Calculated properties

## PbPaNS2 (P4/nmm)
r2SCAN+rVV10 results
electron effective mass: 1.60 mₑ

## ScZrIn2 (P4/mmm)
r2SCAN results
Vzz(Sc): 1.15 ×10²¹ V/m²
EFG asymmetry (Sc): 0.00
magnitude of e²qQ/h at the Sc site: 6.13 MHz
highest nuclear quadrupole resonance frequency of scandium: 1.31 MHz
Vzz(Zr): 5.12 ×10²¹ V/m²
EFG asymmetry (Zr): 0.00

## Mg2SbSe (R-3m)
r2SCAN results
Vzz(Mg): -0.55 ×10²¹ V/m²
EFG asymmetry (Mg): 0.00
magnitude of e²qQ/h at the Mg site: 2.63 MHz
highest nuclear quadrupole resonance frequency of magnesium: 0.790 MHz
Vzz(Sb): -25.8 ×10²¹ V/m²
EFG asymmetry (Sb): 0.00

## C16H17N3O2 (P-1)
r2SCAN+rVV10 results
me* (11° from [1−1−1]): 2.0 mₑ
me* (18° from [101]): 2.7 mₑ
me* (13° from [01−1]): 5.1 mₑ

## Bi3Te2Se2 (C2/m)
r2SCAN+rVV10 results
formation energy: -0.3 eV/atom

## Sc2Ru3Sn5 (I-43m)
HSE06 results
theoretical bandgap: 0.0 eV

## Ba2LaRh4Sb3 (P-4m2)
r2SCAN results
calculated density: 8.19 g/cm3

## GaSn4 (C2/m)
r2SCAN results
ratio of absorption cross-section to particle volume for a small sphere suspended in water at wavelengths of 400 to 700 nm: 4.5 μm²/μm³
ratio of absorption cross-section to particle volume for a small sphere suspended in water at wavelengths of 700 to 1350 nm: 1.1 μm²/μm³

## LaMgPd4 (F-43m)
r2SCAN results
interband contribution to ε2 at 3 eV: 11
interband contribution to ε2 at 5 eV: 9.2

## Fr2CeCl6 (P-3m1)
r2SCAN+U results
Ce 5d electron count per atom (filled states): 2.0
Ce 4f electron count per atom (filled states): 0.9
centre of gravity of the occupied Ce 4f states with respect to the top of the valence band: -0.58 eV
Cl 3p electron count per atom (filled states): 5.5
centre of gravity of the occupied Cl 3p states with respect to the top of the valence band: -0.86 eV

## PrPm2In3Te6 (C2/m)
r2SCAN+rVV10 results
remark: 4f levels left out
theoretical bandgap: 0.0 eV

## Ba3LuB9O18 (P63/m)
r2SCAN results
shortest B–O bond length: 1.32 angstrom
shortest Lu–O bond length: 2.22 angstrom
shortest Ba–O bond length: 2.71 angstrom

## Co3GaSn5 (C2/m)
r2SCAN results
average QTAIM charge of Co: -0.55 e
average QTAIM charge of Ga: 0.22 e
average QTAIM charge of Sn: 0.28 e

## Mg2Pd5Zn (Pbam)
r2SCAN results
lightness (L*): 82
CIE 1976 a* coordinate: 1
b* coordinate in CIELAB colour space: 3
CIELAB chroma C*: 3

## Ac(SO4)F (C2/m)
HSE06 results
theoretical minimum direct band gap: 7.54 eV
theoretical band gap including spin-orbit coupling: 7.54 eV
theoretical spin-orbit-corrected direct band-gap energy: 7.54 eV

## Na2MnS3 (C2/m)
r2SCAN results
ΔE to next VB (same spin): 0.00 eV

## Hf3Cu2Ga4 (Cm)
r2SCAN results
plasma frequency ωp: 3.12 eV
√⟨v_F²⟩: 3.78 ×10⁵ m/s
ρ0 × λ: 20.0 ×10⁻¹⁶ Ω m²
lowest plasma frequency ωp: 2.84 eV
plasma frequency along the direction where it is highest: 3.60 eV
product of resistivity and electron mean free path along the most favourable axis: 15.3 ×10⁻¹⁶ Ω m²

## LiPrO2 (P21/c)
r2SCAN results
electron effective mass: 1.40 mₑ

## Ca3SeS2 (Immm)
r2SCAN results
energy above the convex hull: 9 meV per atom
E_coh: 4.85 eV/atom
calculated density: 3.02 g/cm3

## Ca(AsF3)(AsF6)2 (P212121)
r2SCAN shifted to the HSE06 gap results
refractive index n (λ → ∞): 1.42
optical permittivity ε_opt: 2.02
index of refraction n for 589 nm light: 1.43
long-wavelength Δn: 0.010
Δn at 589 nm: 0.010
Abbe value: 74

## SrRu2Al10 (Cmcm)
r2SCAN results
shortest Ru–Al bond length: 2.58 angstrom
nearest-neighbour Al–Al distance: 2.60 angstrom
shortest Sr–Al bond length: 3.20 angstrom

## Eu3RuO7 (Cmcm)
r2SCAN results
bulk modulus B0: 136 GPa

## Cs4K3NaF8 (R-3m)
r2SCAN results
electron effective mass: 0.54 mₑ

## La6EuOsBr12 (P-1)
r2SCAN+rVV10 results
volume per atom: 37 A^3/atom